First-principles data

* FeRh<sub>7</sub> (space group I4/mmm, #139): PET-OMat-S (machine-learned potential) bulk modulus 199 GPa
* CaMg<sub>3</sub>La<sub>2</sub>Pt<sub>4</sub> (space group C222, #21): GGA-PBEsol mean atomic volume 21.6 Å³/atom
* Cs2TeO4 (space group I4/mmm): GGA-PBEsol heat of formation -1.42 eV atom⁻¹
* Mo<sub>5</sub>Ge<sub>3</sub> (space group I4/mcm, #140), -0.75% [110] uniaxial strain: PET-OMat-S (machine-learned potential) mean atomic volume 15.2 Å³/atom
* Sc<sub>6</sub>O (space group P-31m, #162), -2.4% isotropic strain within the (0001) plane: GGA-PBEsol calculated band gap E<sub>g</sub> 0.00 eV
* La<sub>2</sub>NiPtGa<sub>4</sub>Al<sub>8</sub> (space group I4/mmm, #139): PET-OMat-S (machine-learned potential) mean atomic volume 18.9 Å³/atom
* NbPt<sub>3</sub> (space group Pm-3m, #221), +1.5% [001] uniaxial strain: SOGGA mean density of states in a window of roughly ±0.2 eV centred on E<sub>F</sub> 1.328 states/eV per atom, ⟨v<sub>F</sub>⟩ 2.560 10⁵ m/s, strain-induced change in total energy 2.331 meV per atom, axial stress under uniaxial loading (tensile positive) 3.447 GPa
* Ca<sub>3</sub>NbN<sub>3</sub> (space group Cmcm, #63): GGA-PBEsol calculated band gap E<sub>g</sub> 0.51 eV